Calculated properties

Ca2(O2)F2 [C2/m], temperature: 300 / PET-OMAD, anharmonic (SCPH), static frequency at 300 K, on a structure that the potential relaxed and DFT didn't / static frequency of the lowest optical mode at Γ at 300 K by SCPH in a learned potential: 141 cm⁻¹
Ag$_2$SiSe$_3$ [Cmc2$_1$], temperature: 300 / PET-OMAD, anharmonic (SCPH), static frequency at 300 K, on a structure that the potential relaxed and DFT didn't / static frequency of the lowest optical mode at Γ at 300 K by SCPH in a learned potential: 19 cm⁻¹
Hf$_{15}$Ti$_{16}$CoAl$_{16}$ [P$\bar{3}$m1], temperature: 300 / PET-OMat, anharmonic (SCPH), static frequency at 300 K, on a structure that the potential relaxed and DFT didn't / static frequency of the lowest optical mode at Γ at 300 K by SCPH in a learned potential: 32 cm⁻¹